First-principles data

Ga2Al2As3Sb [P3m1] | HSE06 | lowest optical phonon frequency at Γ (imaginary shown as negative) 45.10 cm-1
LiVC2O6 [R-3] | PBEsol+SOC | computed energy band gap 0.00 eV
Ag3Ga2AlSeS5 [P1] | HSE06 | computed minimum direct band gap 2.411 eV
CdCr2GeO6 [R3] | PBEsol (remark: doubtful) | hole effective mass mh* harmonically averaged over directions 2.999 m0
CS2 [P42/mnm] | HSE06 | computed energy band gap 3.77 eV
Zr2PdMn3Al2 [P3m1], biaxially strained by +1.6% in the (10-10) plane | HSE06 | magnetic moment per atom 1.29 μB per atom
WPd3 [Pm-3n], at the lattice parameters of WNi3 | PBEsol | bulk modulus 713 GPa
Zr8W [I4/mmm], +1% biaxial strain in the (001) plane, other dimensions held | HSE12 | computed energy band gap 0.00 eV
CaFeSi2O6 [C2/c], ferromagnetic (001) sheets with alternating magnetization | HSE06 | magnetic moment per atom 0.00 μB per atom
Zr3VIn2C2 [P3m1] | WC | mean density of states in a window of roughly ±0.2 eV centred on EF 0.395 states/eV per atom
Sr2CaMgCl8 [Cmmm], biaxially strained by +2% in the (100) plane | PBEsol | V/N 29.2 Å^3/atom
MnGeTe3 [R-3], spins ferromagnetic | HSE06 | largest on-site spin moment 4.199 μB
SrCF [C2/m] | PET-MAD-S 1.6 (machine-learned potential) (remark: without LO-TO splitting) | highest-frequency Γ mode without LO–TO splitting 1916 cm-1
cubic SrSnO3 [Pm-3m] | GLLB-SC | effective mass of electrons 0.26 m0
rock-salt GaN [Fm-3m], biaxially strained by +1.5% in the (110) plane | r2SCAN+rVV10 | computed minimum direct band gap 3.016 eV; vs experiment: unstrained GaN (wurtzite, P63mc): band gap 3.39 eV (298 K)
MoFe2B4 [Immm] | r2SCAN | mean density of states in a window of roughly ±0.2 eV centred on EF 0.439 states/eV per atom | spin polarisation in the vicinity of the Fermi level -30.97 % | largest on-site spin moment 1.399 μB